Benchmark for ErCu2Si2 (I4/mmm)

### Lattice constant c
| source | value | notes |
|---|---|---|
| PBEsol | 9.863 Å | calculated |
| experiment | 9.981 Å | ThCr2Si2 type, powder, 300 K, X-ray diffraction |

### Lattice constant a
| source | value | notes |
|---|---|---|
| PBEsol | 3.922 Å | calculated |
| experiment | 3.937 Å | ThCr2Si2 type, powder, 300 K, X-ray diffraction |